Simulation summary

[r2SCAN] Ca3SiO (space group Pm-3m), (210) surface, ending in half a plane of CaSi over Ca2O, from the bulk band edges: conduction band minimum below the vacuum level = 2.5 eV
[HSE06] BaMn₂Bi₂ (space group I4/mmm), (103) facet, top layer Mn, then Bi, from the bulk band edges: conduction band minimum below the vacuum level = 3.2 eV
[r2SCAN] Cs₄B₉S₉ (space group P1̄), (100) facet, top layer Cs₃S, then S, from the bulk band edges: conduction band minimum below the vacuum level = 1.1 eV
[HSE06] Rb₂HfF₆ (space group P3̄m1), (011̄1) facet, top layer 2 F, then F, from the bulk band edges: conduction band minimum below the vacuum level = 0.9 eV
[r2SCAN+rVV10] BiTe₂Br₄ (space group P1̄), (1̄11) facet, top layer Br, then Br and Br, from the bulk band edges: conduction band minimum below the vacuum level = 5.7 eV
[HSE06] Ba(ClO₄)₂·3H₂O (space group P6₃/m), (112̄2) facet, top layer O, then half a layer of H and 2 O, from the bulk band edges: conduction band minimum below the vacuum level = 1.4 eV
[HSE06] AgCu₂AsS₄ (space group I4̄2m), (110) facet, top layer S, then 2 Cu, from the bulk band edges: conduction band minimum below the vacuum level = 5.1 eV
[HSE06] AgInW₂O₈ (space group P2/c), (010) facet, top layer 4 O, then AgIn, from the bulk band edges: conduction band minimum below the vacuum level = 3.6 eV
[HSE06] cinnabar-type HgTe, (112̄0) facet, top layer Hg (out of 3 Hg), then 2 Te and 3 Hg, from the bulk band edges: conduction band minimum below the vacuum level = 4.1 eV; vs experiment: HgTe (F-43m): electron affinity 5.5 eV
[HSE06] Cu2SiSe2S (space group Cmc21), (110) surface, ending in SiSeS over Cu, from the bulk band edges: conduction band minimum below the vacuum level = 3.9 eV
[HSE06] TaRhSn (space group F4̄3m), (331) facet, top layer Ta, then Rh, from the bulk band edges: conduction band minimum below the vacuum level = 3.0 eV
[HSE06] YScO₃ (space group P6₃cm), (112̄0) facet, top layer Sc₃O₆, then Y₆O₆, from the bulk band edges: conduction band minimum below the vacuum level = 1.7 eV
[r2SCAN] Na₃VOS₃ (space group Cmc2₁), (100) facet, top layer Na, then S, from the bulk band edges: conduction band minimum below the vacuum level = 3.4 eV
[HSE06] Ag₂HgGeTe₂Se₂ (space group C2), (110) facet, top layer half a layer of Hg, then Se, from the bulk band edges: conduction band minimum below the vacuum level = 4.7 eV
[r2SCAN+rVV10] xilingolite (Pb₃Bi₂S₆), (001) facet, top layer S, then Pb, from the bulk band edges: conduction band minimum below the vacuum level = 4.5 eV
[r2SCAN] M-type LuTaO₄, (111̄) facet, top layer O, then Lu, from the bulk band edges: conduction band minimum below the vacuum level = 1.2 eV
[HSE06] Mg₆TiO₈ (space group Fm3̄m), (100) facet, top layer O, then Mg₄O₂, from the bulk band edges: conduction band minimum below the vacuum level = 1.1 eV
[HSE06] kroehnkite Na₂Cu(SO₄)₂·2H₂O, (100) facet, top layer half a layer of CuO₂, then H, from the bulk band edges: conduction band minimum below the vacuum level = 3.8 eV
[HSE06] sperrylite (PtAs₂), (111) facet, top layer 3 As, then As, from the bulk band edges: conduction band minimum below the vacuum level = 4.7 eV
[HSE06] C₃₀H₂₈Co₂N₆O₁₀ (space group P1̄), (101̄) facet, top layer H (out of C₃H₃), then O (out of CNO), half a layer of H, H, O, H (out of CH), N (out of CNO), O (out of C₂O), CoH (out of CoHN₂), CH (out of C₃H₃), C₂O (out of C₂H₃O), 2 C, CH (out of CH₂) and C, from the bulk band edges: conduction band minimum below the vacuum level = 1.7 eV
[r2SCAN] Ca₂V₂O₇ (space group C2/m), (001) facet, top layer half a layer of Ca, then 2 O, from the bulk band edges: conduction band minimum below the vacuum level = 4.3 eV
[r2SCAN] GaNb₃O₉ (space group Pmc2₁), (210) facet, top layer 2 O, then O, from the bulk band edges: conduction band minimum below the vacuum level = 4.9 eV
[r2SCAN] CaBiO₃ (space group R3), (101̄7) facet, top layer Bi, then O, from the bulk band edges: conduction band minimum below the vacuum level = 3.6 eV
[HSE06] BaPt₄As₆ (space group C2/c), (001) facet, top layer half a layer of BaPt₂, then As, from the bulk band edges: conduction band minimum below the vacuum level = 3.4 eV
[HSE06] Cu₂GaBS₄ (space group I4̄), (101) facet, top layer Cu, then S, from the bulk band edges: conduction band minimum below the vacuum level = 2.8 eV
[HSE06] Cd3TeS2 (space group Fdd2), (132) surface, ending in Cd3TeS2 over Cd3TeS2, from the bulk band edges: conduction band minimum below the vacuum level = 4.4 eV
[r2SCAN] hexagonal perovskite Ba₅Ta₄O₁₅, (011̄1) facet, top layer BaO, then Ba, from the bulk band edges: conduction band minimum below the vacuum level = 0.7 eV
[HSE06] CsNaMoO₄·2H₂O (space group P2₁2₁2₁), (010) facet, top layer half a layer of O, then H, half a layer of O and MoOH, from the bulk band edges: conduction band minimum below the vacuum level = 1.6 eV
[r2SCAN] CaFeOSe (space group Pnma), (001) facet, top layer Ca, then Se, from the bulk band edges: conduction band minimum below the vacuum level = 2.1 eV
[HSE06] cubic Zr₃N₄, (100) facet, top layer half a layer of Zr, then 2 N, from the bulk band edges: conduction band minimum below the vacuum level = 2.2 eV
[r2SCAN] SrAlNbO₅ (space group C2/c), (102̄) facet, top layer 2 O, then SrAlNbO, from the bulk band edges: conduction band minimum below the vacuum level = 3.3 eV
[HSE06] NaUO₂(BO₃) (space group Pbcm), (010) facet, top layer O, then U, from the bulk band edges: conduction band minimum below the vacuum level = 3.8 eV